DFT results

According to PBE0-D4//rev-vdW-DF2, W(C5H5)(CO)3H(s) (P21/c molecular crystal with 4 formula units in the primitive unit cell) (remark: the same calculation in rev-vdW-DF2 missed its lab check on differences between like compounds; melting and decomposition are ignored; this method overstates metal-organics' vapor pressures, on average over tenfold) has a log10 of the vapor pressure in Pa (25 °C) of 1.0, a log10 of the vapor pressure in Pa (75 °C) of 3.1, a log10 of the vapor pressure in Pa (125 °C) of 4.6 and a sublimation temperature at a vapor pressure of 1 Torr of 323 K. At the scalar-relativistic r2SCAN level, an isolated system of one neutral helium atom and one neutral thallium atom (lowest-energy electronic solution found, interaction potential in units of the bare nucleus–nucleus Coulomb energy) (remark: not checked against measurements) shows a screening function (0.35 Å apart) of 0.113, a screening function (0.4 Å apart) of 0.0911, a screening function (0.45 Å apart) of 0.0742 and a screening function (0.5 Å apart) of 0.0608.